A surface Ni atom (bonded to 6 Al and 4 Ni, and to O of the adsorbate; 0.2 Å below the adsorbate-free surface's top heavy atom) beside reacted Cr(CO)6 (split into C5CrO5 (on Al and Ni) and CO (on Ni)) on clean NiAl(110) (adsorbed at an areal density of 1.08/nm²) was studied in PBEsol ΔSCF on r2SCAN+rVV10 geometries (remark: its lab check passed, but had no case like this; other products may be lower), where its Ni 2p3/2 core-electron binding energy (CEBE) from E_F on a scale anchored to one measured line equals 852.35 eV and its Ni 2p3/2 relative binding energy (substrate line set to zero) equals -0.52 eV.
Within r2SCAN ΔSCF on r2SCAN+rVV10 geometries, a surface Ni atom (bonded to 4 Si, and to Cl of the adsorbate; 0.1 Å above the adsorbate-free surface's top heavy atom) beside reacted SiCl4 (split into Cl3Si (on Ni and Si) and Cl (on Si)) on bare NiSi(010), in the setting Pnma, whose b is the shortest axis (coverage 0.89 per nm²) (remark: its lab check passed, but had no case like this; the thin slab distorts; the surface is metastable, as it has a lower form; its calibration, in a metal, may not carry over; other products may be lower) is found to have a Ni 2p3/2 core-electron binding energy (CEBE) from E_F on a scale anchored to one measured line of 852.85 eV.